DFT results

- V_O+H complex in a-InSiO with In:Si = 14:1: HSE06 (relaxed in HSE06) (remark: a learned potential made the glass; not checked against measurements) site-to-site variation (standard deviation) of the reaction energy per H, vacancy (q = +2) filled from H2 gas to give the filled vacancy (q = +1), Fermi level at CBM 0.25 eV
- V_O+H complex in a-InAlO with In:Al = 2:1: DD-PBE0 (remark: a learned potential made the glass; not checked against measurements) site-to-site variation (standard deviation) of the reaction energy per H, vacancy (q = 0) filled from H2 gas to give the filled vacancy (q = +1), Fermi level at CBM 0.26 eV, site-to-site variation (standard deviation) of the reaction energy per H, vacancy (q = +2) filled from H2 gas to give the filled vacancy (q = +1), Fermi level at CBM 0.48 eV
- an O vacancy holding one H in amorphous Sn-Zn oxide (Sn:Zn = 1:2): r2SCAN meta-GGA (remark: a learned potential made the glass; not checked against measurements) site-to-site variation (standard deviation) of the reaction energy per H, vacancy (q = 0) filled from H2 gas to give the filled vacancy (q = +1), Fermi level at CBM 0.28 eV, site-to-site variation (standard deviation) of the reaction energy per H, vacancy (q = +2) filled from H2 gas to give the filled vacancy (q = +1), Fermi level at CBM 0.41 eV